We ran DD-RSH-CAM on an erbium dopant on an indium site in ZnInGaO4 in R3m (remark: not converged with the cell's size; the carriers may be the host's own; a charge may not be stable; the host's gap may be too wide; 4f levels left out) and found that its (2+/1+) thermodynamic transition level above the valence band edge is 0.84 eV, its (2+/1+) thermodynamic transition level below the conduction band edge is 3.63 eV, its (1+/0) thermodynamic transition level above the valence band edge is 1.10 eV and its donor ionization energy (1+/0) is 3.36 eV.